[HSE03+SOC] orthorhombic V5Os in Cmmm, no. 65: computed band gap = 0.0 eV
[HISS] tetragonal HfIr2In in I4/mmm, no. 139: computed band gap = 0.0 eV
[r2SCAN0] tetragonal Ga2AlAs3 in I-4m2, no. 119, on the lattice of Ga2AlP3: computed band gap = 2.7 eV
[SCAN0] cubic AgIF6 in Fm-3m, no. 225: computed band gap = 4.1 eV
[PBE0] monoclinic In2CrN3 in C2/m, no. 12: computed band gap = 2.6 eV
[GAM] ringwoodite (magnesium orthosilicate), +3% uniaxial strain along [111], other dimensions held: computed band gap = 4.5 eV; vs experimental value: unstrained Mg2SiO4 (forsterite, Pnma): band gap = 8.4 eV (single crystal)
[EV93] monoclinic Li2YScSe3S in Pm, no. 6: computed band gap = 1.7 eV
[HSE06 hybrid DFT] trigonal Ti6As in P-31m, no. 162: computed band gap = 0.0 eV